Computed values

Calculations on a (10-10) slab of NbTi₂C₃ (P-3m1) (film thickness 5.3 Å) with HSE06 hybrid DFT yield a theoretical band gap of 0.00 eV.
Calculations on the (101) surface of Ir2AuSi2 (I4/mmm) (3.5 Å film) with HISS+SOC yield a theoretical band gap of 0.00 eV.